formula	system	theory	remark	O K-edge absorption intensity at the top of peak 1 of 2 (as a cross section) [Mb]	O K-edge absorption cross section at the 2nd of 2 peaks [Mb]
amorphous phase of InGaZnO<sub>4</sub> (3 K/ps quench)	O atom (neighbours Ga at 1.88 Å (which has 4 O), In at 2.22 Å (6 O), In at 2.28 Å (5 O), In at 2.31 Å (6 O)), undefected host, quenched structure no. 2, broadening width 1 eV, energies corrected to reproduce the experimental peak in ZnO	LAK with a full core hole on r2SCAN geometries	not checked against measurements; a learned potential made the glass	1.25	0.99